First-principles data

TiNbAlC (P-3m1) | isotropic Eliashberg theory in r2SCAN | superconducting critical temperature T_c from the isotropic Eliashberg equations: 0.0 K
tetragonal Ag2 B1 Ga1 S4 (I-4), (102) surface plane | r2SCAN meta-GGA | surface energy: 0.4 J/m2